Simulation summary

r²SCAN+rVV10 gives BiAg₃Te₃ [R-3, #148] an electron density-of-states effective mass of 1.2 m_0, an effective density of states in the conduction band at 300 K of 3.1e+19 cm⁻³, an E_CB2 − E_CB1 of 0.19 eV, a hole effective mass m_h* of 0.52 m_0, a density-of-states mass m_d* for holes of 2.1 m_0 and an effective density of states in the valence band at 300 K of 7.5e+19 cm⁻³.
r²SCAN+rVV10 gives C₁₄H₂₈N₂O₄ [P-1, #2] an electron density-of-states effective mass of 21 m_0, an effective density of states in the conduction band at 300 K of 2.4e+21 cm⁻³, an E_CB2 − E_CB1 of 2.11 eV, a hole effective mass m_h* of 7.9 m_0, a density-of-states mass m_d* for holes of 13 m_0 and an effective density of states in the valence band at 300 K of 1.2e+21 cm⁻³.
r2SCAN gives KSO₂Cl [P2₁, #4] an electron density-of-states effective mass of 8.2 m_0, an effective density of states in the conduction band at 300 K of 5.9e+20 cm⁻³, an E_CB2 − E_CB1 of 0.02 eV, a hole effective mass m_h* of 7.7 m_0, a density-of-states mass m_d* for holes of 10 m_0 and an effective density of states in the valence band at 300 K of 8.4e+20 cm⁻³.
r²SCAN+rVV10 gives C3H3O3N3 [C2/c] an electron density-of-states effective mass of 6.8 m_0, an effective density of states in the conduction band at 300 K of 4.5e+20 cm⁻³, an E_CB2 − E_CB1 of 0.00 eV, a hole effective mass m_h* of 5.2 m_0, a density-of-states mass m_d* for holes of 13 m_0 and an effective density of states in the valence band at 300 K of 1.2e+21 cm⁻³.